Calculated properties

compound & space group & case & theory & isomeric shift of Np referred to NpAl₂ [mm/s] \\
\hline
NpNaCsBr₆ & P3̄1c, trigonal & Mössbauer signal from 237Np nuclei & r²SCAN & -2 \\